Crystal  Symmetry  Case  Theory  Remark  Result
MnPt2Cu6  C2/m  (100) surface, 10.5 Å film  PBEsol+DMFT  not the ground state  largest paramagnetic-state d-shell local moment at long times 3.640 Bohr magnetons; maximum short-time (τ = 0) d-shell moment 3.774 Bohr magnetons
AgHg2AlTe4  I-42m  Ga substituting for Hg, 1 in 8  r2SCAN  -  calculated widest gap in the density of states around E_F 0.395 eV; calculated E_gap (HOMO-LUMO) 0.000 eV
CaPd3Si2  Imm2  Ge substituting for Si (site 2 of 2), 1 in 12  PBEsol  -  density of electronic states g(E) within roughly 0.4 eV on either side of the Fermi level 0.376 states/eV per atom
monoclinic HfNb2Mo8(110)  C2/m  9.3 Å slab  r2SCAN  -  γ_surf 3.18 J/m^2
trigonal BaNbRhO6(11-20)  P312  7.9 Å slab  LDA  -  net spin moment 0.07 μB per atom
monoclinic Ta3NbV  C2/m  -  vdW-DF2  doubtful: it includes the strain energy of another functional's geometry  E_form 0.09 eV/atom
hexagonal Hf4C2SiGe(11-20)  P-6m2  6.5 Å slab  HSE06  doubtful: it includes the strain energy of another functional's geometry  γ_surf 2.31 J/m^2
trigonal Zr3RuRh2(10-10)  P-3m1  11.9 Å slab  r2SCAN  -  density of electronic states g(E) within roughly 0.2 eV on either side of the Fermi level 0.744 states/eV per atom